r²SCAN+U+rVV10 gives CsZnFe2Cl8 (C2/m, No. 12) a magnetic moment of 0.8 μB/atom.

r2SCAN predicts that La2AlSi (Pmc21, No. 26) has a magnetic moment of 0.0 μB/atom.

r²SCAN+rVV10 predicts that TlCu2MnTe4 (I-42m, No. 121) has a magnetic moment of 0.5 μB/atom.

r2SCAN gives Ca2PtInO6 (P21/c, No. 14) a magnetic moment of 0.1 μB/atom.

r²SCAN+U+rVV10 predicts that Mn(N2H5)Cl3·2H2O (P21/c, No. 14) has a magnetic moment of 0.0 μB/atom.

r2SCAN gives Ti6IrAu (Pm-3, No. 200) a magnetic moment of 0.1 μB/atom.

r2SCAN gives Zr2MnFe3 (P63/mmc, No. 194) a magnetic moment of 1.2 μB/atom.

r²SCAN+U+rVV10 gives Cs6Mn3Cl14 (P3) a magnetic moment of 0.6 μB/atom.

r2SCAN predicts that VCrIrPt (Pmmm, No. 47) has a magnetic moment of 0.4 μB/atom.

r2SCAN gives ScFe4Ga8 (I4/mmm, No. 139) a magnetic moment of 0.6 μB/atom.

r2SCAN predicts that V5Al2 (C2/m) has a magnetic moment of 0.0 μB/atom.

r2SCAN predicts that MnP2S6 (C2/c, No. 15) has a magnetic moment of 0.0 μB/atom.

r²SCAN+rVV10 predicts that C10H20Cl2CuN4O10 (P-1) has a magnetic moment of 0.0 μB/atom.

r²SCAN+rVV10 predicts that antifluorite K2ReCl6 has a magnetic moment of 0.0 μB/atom.

r²SCAN+U predicts that Na4Ni5O10 (P-1, No. 2) has a magnetic moment of 0.0 μB/atom.

r²SCAN+rVV10 predicts that Gd2Te3 (Pnma, No. 62) has a magnetic moment of 0.0 μB/atom.

r²SCAN+rVV10 predicts that TlAgInCl6 (C2, No. 5) has a magnetic moment of 0.0 μB/atom.

r²SCAN+U+rVV10 gives KAgMnI4 (I-4, No. 82) a magnetic moment of 0.0 μB/atom.

r2SCAN predicts that CoIn (P6/mmm, No. 191) has a magnetic moment of 0.8 μB/atom.

r2SCAN gives LiGdCu2F8 (I222) a magnetic moment of 0.4 μB/atom.

r2SCAN gives Sr4BiO7 (P21) a magnetic moment of 0.1 μB/atom.

r2SCAN predicts that La2FeN3 (Immm) has a magnetic moment of 0.0 μB/atom.

r²SCAN+U+rVV10 predicts that CsBa2VCl8 (P2/m, No. 10) has a magnetic moment of 0.2 μB/atom.

r²SCAN+U predicts that Sr2Ti2O5 (P4/mmm, No. 123) has a magnetic moment of 0.0 μB/atom.

r2SCAN predicts that Mg2InOsO6 (R3, No. 146) has a magnetic moment of 0.0 μB/atom.

r²SCAN+U predicts that MgInVO4 (C2/m, No. 12) has a magnetic moment of 0.0 μB/atom.

r²SCAN+rVV10 predicts that Tl2BiPuSe4 (P2/m, No. 10) has a magnetic moment of 0.0 μB/atom.

r2SCAN gives Ba2ZnSi2 (C2/m, No. 12) a magnetic moment of 0.0 μB/atom.

r²SCAN+U gives Cs2PuI5Cl (Cm, No. 8) a magnetic moment of 0.0 μB/atom.

r²SCAN+rVV10 predicts that CH7CuN9 (C2/c, No. 15) has a magnetic moment of 0.0 μB/atom.

r2SCAN predicts that AmSi2O2N2 (P1, No. 1) has a magnetic moment of 1.0 μB/atom.

r2SCAN gives VFe3Pt4 (Pmma) a magnetic moment of 1.1 μB/atom.